First-principles data

V5Fe (Cmmm) by DFT (r2SCAN) => computed band gap 0.00 eV
intermetallic La4Mg3Fe2 (P2/m) by DFT (r2SCAN) => field gradient Vzz (Fe) -3.38 ×10²¹ V/m², field gradient's asymmetry (Fe) 0.42
intermetallic La8Ga2Al (Immm) by DFT (r2SCAN) => mean Bader charge (La) 0.62 e, mean Bader charge (Ga) -1.66 e, mean Bader charge (Al) -1.63 e
Pb2SiSe4 (P21/c) by r²SCAN+rVV10 shifted to the HSE06 gap => refractive index at 589 nm (at 8° from c) 3.24, refractive index at 589 nm (along b) 3.29, refractive index at 589 nm (nearly perpendicular to the bc plane) 3.36